Formula  System  Functional  Remark  E_pot relative to the resting slab plus the isolated projectile [eV]
rearranged form of bare β-Si3N4(0001)  one impact of a neutral 5 eV Cl atom, incident along the normal, aimed at a point 0.1 Å from the highest Si atom, on a line that passes 0.10 Å from Si 0.6 Å below the top and 1.66 Å from N at the top, slab at 0 K, at the moment of the greatest force on the projectile  r²SCAN  not checked against measurements; one trajectory, not a mean  2.86